Within LDA, Hf4MoWSi4 in P4/m (remark: doubtful: it includes the strain energy of another functional's geometry) is found to have a mixing energy relative to Hf2WSi2 and Hf2MoSi2 in the P4/mbm structure of 7.723 meV atom⁻¹.